Calculated properties

Sc2SbTe in P6_3/mmc; r²SCAN; resistivity at 300 K 34.0 μΩ cm